DFT results

formula, space group, case, theory, remark, electron effective mass m* [mₑ]
K₄Pt₂Te₃Se, "Cm, monoclinic", ε_biax = +0.8% in the (100) plane, DFT (PBEsol), doubtful, 0.39
LiCuAlGaSe₄, "Aem2, orthorhombic", -, r2SCAN meta-GGA, -, 0.18